[r2SCAN+rVV10] clean GaN(0001)-2×2 with Ga adatoms, strained by +3.0% in its plane, neutral In atom on Ga's site, 1.11 nm² cell (remark: this method missed its lab check): segregation energy from the fifth atomic layer to an adatom's place (negative if favourable) = -0.92 eV, segregation energy from the fifth atomic layer to the top atomic layer (a site that bears an adatom) (negative if favourable) = -0.70 eV, segregation energy from the fifth atomic layer to the top atomic layer (a threefold site) (negative if favourable) = -0.42 eV, fifth-to-third atomic layer segregation energy ΔE_seg (negative when energetically favored) = 0.03 eV